Computed values

According to DFT (r2SCAN), the (210) surface of Li2Si [Pnma] (remark: perhaps lowered by a distortion) has a surface energy of 0.5 J/m2.

According to DFT (PBEsol), the (100) facet of Cu₃Al₄Si₄ [Ibam, No. 72] has a surface energy of 1.2 J/m2.

At the DFT (r2SCAN) level, the (100) facet of AgMgF₅ [C2/c, No. 15] shows a surface energy of 0.3 J/m2.

According to DFT (r2SCAN), the (112) facet of AlReO₄ [I4̄m2, No. 119] has a surface energy of 0.7 J/m2.